Computed values

fcc Ni, v_Ni–Ti_Ni center, in the lowest-energy configuration along its migration path | RPBE (remark: this method missed its lab check) | trace of the relaxation volume tensor: -0.6 Å^3
wurtzite GaN in P6₃mc, Liᵢ–P_N center, lowest formation energy configuration for each q | DD-r2SCAN (remark: not checked against measurements) | relaxation volume in charge state +1 with the Fermi level at the valence band maximum: 18.7 Å^3 | charge-state +1 relaxation volume, Fermi level pinned to the conduction band edge: 24.8 Å^3 | biaxial strain coefficient of the formation energy ((001) plane, tensile strain positive) in charge state +1, Fermi energy at the valence-band maximum: -389 meV/% | strain derivative of the defect formation energy for uniaxial stress along [100] (tensile strain positive), charge state +1, EF at the VBM, minimum over defect orientations: -133 meV/% | max ∂E_form/∂ε for [100] uniaxial stress, tension positive, maximum taken over orientations, charge state q = +1, εF = VBM: -126 meV/%